HSE run on Ta₂Nb₂Pt in Cm finished: formation energy = -0.28 eV/atom